First-principles data

lanthanum iron aluminum oxide (La$_{2}$FeAlO$_{6}$) (P4/mmm), P = 12 GPa | PBE (remark: doubtful) | net magnetic moment μ: 0.23 μB per atom
MnNi$_{4}$GeO$_{8}$ (F$\bar{4}$3m) | r²SCAN | net magnetic moment μ: 0.79 μB per atom
indium chromium iron oxide (In$_{2}$CrFe$_{3}$O$_{9}$) (Ama2) | PBE+U | net magnetic moment μ: 0.13 μB per atom
copper zinc oxide (CuZn$_{3}$O$_{4}$) (C2/m) | PBEsol | net magnetic moment μ: 0.00 μB per atom